Computed values

Crystal; Symmetry; Theory; Theoretical energy gap [eV]
HfIN; Pmmn, no. 59; HSE06; 2.6
K₂AuBi intermetallic; P6₃/mmc, no. 194; HSE06; 0.0